formula & symmetry & case & functional & remark & result \\
\hline
CsSnIBr2 perovskite & P4/mmm & +2% uniaxial strain along [110] & r²SCAN & - & volume per atom 43.1 Å3/atom \\
zinc silicon nitride & P3m1 & - & PBEsol & - & calculated minimum vertical band gap 0.718 eV \\
Li2RhInO4 & P-3m1 & - & MACE-MPA-0 (machine-learned potential) & without LO-TO splitting & highest phonon wavenumber at q = 0 (without LO–TO splitting) 788 cm^-1 \\
Tl2TeCl6 & Fm-3m & +1% uniaxial strain along [001] & LDA & without LO-TO splitting & highest phonon wavenumber at q = 0 (without LO–TO splitting) 310 cm^-1 \\